Calculated properties

| Compound | Space group | Case | Theory | Remark | Result |
|---|---|---|---|---|---|
| interstitial O near the interface of orthorhombic HfO2(100) on amorphous SiO2 | - | 0.5 Å into the amorphous SiO2 from interface 1, bonded to 1 Hf + 1 O at charge +1, bonded to 1 Hf + 1 Si at charge -2, Fermi level at the VBM of orthorhombic HfO2, against O2 molecules | HISS | one site in one model; not checked against measurements | E_f (q = +1) -1.44 eV; E_f (q = 0) 1.24 eV; E_f (q = -1) 4.30 eV; E_f (q = -2) 6.47 eV |
| (2×2)-O_fcc/Ir(111) at θ_O = 0.25 | - | C atom (bonded to H, C and 2 Co, and to Ir of the surface) of intact adsorbed dicobalt hexacarbonyl tert-butylacetylene, surface coverage 0.98 nm⁻² | r²SCAN on r²SCAN+rVV10 geometries | at best metastable, as a reacted form is lower | atoms-in-molecules (AIM) charge on C in the ground state -0.46 e |
| vacancy on an As site with S incorporated, near the interface of Al₂O₃ on In₀.₅Ga₀.₅As(001) with As termination | - | 1.1 Å below the upper Al₂O₃/As-terminated In₀.₅Ga₀.₅As(001) interface (interface 1), in the In₀.₅Ga₀.₅As | hybrid DFT (HSE06) | one site in one model; its depth differs with its charge | net spin polarization N↑ − N↓ in charge state -1 0.00 Bohr magnetons; d(S–Al), shortest bond of the S atom, q = -1 2.327 Å; intrinsic atomic orbital (IAO) partial charge of S in charge state -1 -0.40 e |
| Nb₄N₃ | I4/mmm, no. 139 | interstitial Cl diffusion, pathway passes through substitutional Cl on the N site, with the N atom kicked out | RPBE on rescaled r²SCAN geometries | not checked against measurements; the small cell strains the saddle, raising its energy; a lower path may have been missed | migration barrier for 3D diffusion without ZPE correction 3.68 eV; energy barrier to diffusion in 3D with zero-point vibrational energy from r2SCAN 3.68 eV |